First-principles data

Calculations on a Ga atom (bonded to 4 O; 4.00 Å from the defect) at an O vacancy holding one H (charge +1; as H on metal; the missing O was bonded to 1 In, 1 Ga and 2 Zn; nearest metals Zn at 1.9 Å, Zn at 1.9 Å, In at 2.2 Å, Ga at 2.5 Å and Ga at 3.6 Å) in amorphous In-Ga-Zn oxide (In:Ga:Zn = 1:4:1) with DFT-r2SCAN (remark: not checked against measurements; a learned potential made the glass; without the cell's charged background, about 0.2 eV higher per unit of positive charge; with the core hole its sign may differ) yield an initial-state Ga 1s core-level binding energy shift relative to the Ga average in the defect-free film of 0.55 eV and a change in the atom's initial-state Ga 1s binding energy on introducing the defect of 0.40 eV.

Calculations on a Ga atom (bonded to 5 O; 3.51 Å from the defect) at an O vacancy (charge +2; the missing O was bonded to 3 Ga; nearest metals Ga at 2.0 Å, Ga at 2.5 Å, Ga at 3.1 Å, Ga at 3.5 Å and Ga at 3.5 Å) in amorphous Ga-Zn oxide (Ga:Zn = 2:1) with DFT-r2SCAN (remark: not checked against measurements; a learned potential made the glass; without the cell's charged background, about 0.2 eV higher per unit of positive charge; with the core hole its sign may differ) yield an initial-state Ga 1s core-level binding energy shift relative to the Ga average in the defect-free film of -0.17 eV and a change in the atom's initial-state Ga 1s binding energy on introducing the defect of 0.21 eV.